{"compound": "Mg-Ir-Cu compound Mg3Ir2Cu", "space_group": "No. 65", "method": "r2SCAN", "shear modulus [GPa]": 65.6, "Young's modulus [GPa]": 168, "Poisson ratio": 0.28, "density [g/cm³]": 9.76, "hydrostatic bulk modulus [GPa]": 128, "universal anisotropy index": 1.1}
{"compound": "Hf-Ru-Al compound Hf2Ru3Al", "space_group": "No. 123", "method": "r2SCAN", "mean interband ε2 from 800 to 2500 nm": 9.9}
{"compound": "scandium zirconium nitride Sc8ZrN6", "space_group": "No. 148", "method": "r2SCAN", "permittivity at 633 nm (ε1)": -3.2, "permittivity at 633 nm (ε2)": 12}
{"compound": "manganese niobium sulfide MnNb2S6", "space_group": "No. 12", "method": "r2SCAN+rVV10", "hole density of states mass [m_e]": 6.4, "effective density of valence states at 300 K [per cm³]": 4.1e+20, "distance to the next valence band of its spin [eV]": 0.01}
{"compound": "thallium chloride TlCl2", "space_group": "No. 88", "method": "HSE06", "calculated band gap [eV]": 2.97}
{"compound": "C5H6N2O4", "space_group": "P-1", "method": "r2SCAN+rVV10", "electrons per atom (filled shells, N 2p)": 3.4, "band centre from the valence band top (filled shells, N 2p) [eV]": -6.13}
{"compound": "Tl3Mg2US6", "space_group": "C2/m", "method": "r2SCAN", "field gradient Vzz (Mg) [×10²¹ V/m²]": 0.171, "field gradient's asymmetry (Mg)": 0.47, "quadrupole coupling size (Mg) [MHz]": 0.824, "highest NQR line (Mg) [MHz]": 0.238}
{"compound": "lead titanium oxide Pb9TiO11", "space_group": "No. 75", "method": "r2SCAN+rVV10", "electron mass (in the ab plane) [m_e]": 0.46, "electron mass (along c) [m_e]": 0.57}